{"formula": "monoclinic hafnium oxide", "sg": "P21/c, No. 14", "case": "N interstitial (N_i), μ_tot(q = +2) = 1 μB, μ_tot(q = +1) = 0 μB", "xc": "HSE06", "remark": "the host also self-traps holes; such barriers missed their lab check, and real ones can be far lower", "Marcus capture barrier (hole capture at charge +1) [eV]": 0.00}
{"formula": "tetragonal (P42/nmc) Hf0.5Zr0.5O2 with La on 6.25% of the cation sites and F on 3.12% of the anion sites", "case": "stress-free, one quasi-random Hf15Zr15La2O62F2 cell", "xc": "r²SCAN", "remark": "not checked against measurements; the tetragonal cell has distorted in this method", "computed band gap (counting any defect levels) [eV]": 4.70}
{"formula": "Co(CO) + F⁻ channel of DEA to gaseous CoF(CO)", "xc": "CCSD(T)//ωB97X-D3(BJ)", "remark": "not checked against measurements", "thermochemical threshold energy at 0 K [eV]": 2.22}
{"formula": "previously adsorbate-free (110) face of rutile-structure TiO2 in which 2 fluorine atoms take the place of each of 5.2 oxygen atoms per nm²", "case": "removal of one surface atom as TiF4(g), surface area of 1.15 nm² per cell", "xc": "r²SCAN+rVV10", "remark": "not checked against measurements; an upper bound; sensitive to the slab's thickness", "removal energy (at the easiest site found, with any ligands taken from the surface) [eV]": 4.12}
{"formula": "alpha-quartz silica", "sg": "P3221, No. 154", "case": "O interstitial (O_i), μ_tot(q = -1) = 1 μB, μ_tot(q = -2) = 0 μB, q = -1 in a metastable atomic configuration", "xc": "HSE06", "transition level above valence band (-1/-2) [eV]": 4.46, "transition level below conduction band (-1/-2) [eV]": 3.36}
{"formula": "the 180° domain wall on (10-10) in wurtzite Ga0.750Sc0.250N", "case": "the zigzag inversion boundary IDB*, one random arrangement of 216 sites", "xc": "r²SCAN+rVV10", "remark": "not checked against measurements", "wall energy [mJ/m²]": 229}
{"formula": "a-InGaZnO (In:Ga:Zn = 3:2:1)", "case": "O atom (bonded to 2 In, 1 Ga and 1 Zn; 3.70 Å from the defect) at interstitial H (charge -1; as a hydroxyl; nearest metals Zn at 2.3 Å, In at 2.5 Å, Ga at 2.6 Å, In at 2.8 Å and In at 3.4 Å)", "xc": "HSE06 on r²SCAN geometries", "remark": "such values missed their lab check; a learned potential made the glass; it may ionize in a larger cell; metals trap two of the electrons, and in HSE06 such forms are almost never as stable as charge +1; the sign means little, as η is near 1", "quadrupole coupling C_Q of ¹⁷O [MHz]": 2.57}
{"formula": "Si_Pt in Pt(111) (site depth 2.3 Å)", "xc": "RPBE on rescaled rev-vdW-DF2 geometries", "remark": "the same calculation in rev-vdW-DF2 missed its lab check on pure metals", "substitution energy (Si taken from solid Si, Pt returned to solid Pt) [eV]": -1.53, "segregation energy (from the like site 4.6 Å deep, negative if this site is favored) [eV]": -0.19}
{"formula": "gaseous TaCl2Br3", "case": "name: tribromodichlorotantalum", "xc": "binary-encounter-Bethe (BEB) theory on Hartree-Fock orbitals with an ωB97M-V threshold", "remark": "not checked against measurements; Hartree-Fock's electronic state may differ from DFT's", "total electron-impact ionization cross section at 12 eV [Å²]": 0.368, "total electron-impact ionization cross section at 15 eV [Å²]": 2.74, "total electron-impact ionization cross section at 20 eV [Å²]": 8.23, "total electron-impact ionization cross section at 30 eV [Å²]": 14.9, "total electron-impact ionization cross section at 50 eV [Å²]": 19.9, "total electron-impact ionization cross section at 70 eV [Å²]": 20.6}
{"formula": "a-InGaZnO (In:Ga:Zn = 2:1:1)", "case": "In atom (bonded to 6 O at 2.08 to 2.42 Å), undefected host, quenched structure no. 2", "xc": "LAK on r²SCAN geometries", "remark": "such values missed their lab check, which had only other elements; a learned potential made the glass", "quadrupole coupling C_Q of ¹¹⁵In [MHz]": 282}
{"formula": "Co", "sg": "P63/mmc", "case": "free-standing 0.85 nm diameter [0001] nanowire, 22 atoms per repeat", "xc": "RPBE on rescaled PBEsol geometries", "largest atomic magnetic moment [μB]": 1.94, "lowest atomic magnetic moment (negative if opposed to the largest) [μB]": 1.70, "net sum of the atomic magnetic moments (per 22-atom cell) [μB]": 40.24}
{"formula": "amorphous ternary oxide containing indium and gallium in a mole ratio of 2 to 1", "case": "O atom (neighbours Ga at 2.00 Å (which has 5 O), In at 2.08 Å (6 O), Ga at 2.14 Å (6 O), In at 2.19 Å (6 O)), undefected host, quenched structure no. 2", "xc": "LAK ΔSCF on r²SCAN geometries", "remark": "not checked against measurements; a learned potential made the glass", "core-level O 1s binding-energy shift (relative to its element's mean in the defect-free film) [eV]": 0.29}
{"formula": "TiCl4 adsorption on GaN(0001) with Cl coverage of three quarters relative to the top Ga atoms", "case": "non-dissociative adsorption, θ = 0.95 nm⁻²", "xc": "RPBE-D3//r²SCAN+rVV10", "remark": "not checked against measurements; the slab has an unscreened polarization field", "adsorption energy (negative if bound) [eV]": -0.34}
{"formula": "amorphous ternary oxide containing indium and zinc in a mole ratio of 1 to 1", "case": "13 non-hydroxyl O atoms (those within 4 Å of the defect) at interstitial H (charge -1; as a hydroxyl; nearest metals In at 2.3 Å, In at 2.7 Å, Zn at 2.8 Å, In at 2.8 Å and Zn at 3.0 Å)", "xc": "r²SCAN", "remark": "not checked against measurements; a learned potential made the glass; it may ionize in a larger cell; metals trap two of the electrons, and in HSE06 such forms are almost never as stable as charge +1; includes a lasting rearrangement of the glass; without the cell's charged background, about 0.2 eV higher per unit of positive charge", "mean initial-state O 1s binding-energy shift (relative to the same atoms without the defect) [eV]": 0.01}
{"formula": "gaseous MoO(OH)2", "case": "name: dihydroxooxomolybdenum", "xc": "ωB97X-D3(BJ)", "remark": "a ground state's spin is unsure", "zero-point energy [eV]": 0.765, "lowest harmonic wavenumber [cm-1]": 78, "highest harmonic wavenumber [cm-1]": 3939}
{"formula": "TiBr4 on the mixed nitrogen/titanium-terminated TiN (100) surface", "xc": "RPBE//rev-vdW-DF2", "remark": "the same calculation in rev-vdW-DF2 missed its lab check on binding energies", "harmonic free energy of adsorption at 10 Pa (200 °C) [eV]": -0.51, "harmonic free energy of adsorption at 10 Pa (300 °C) [eV]": -0.22, "harmonic free energy of adsorption at 10 Pa (400 °C) [eV]": 0.06}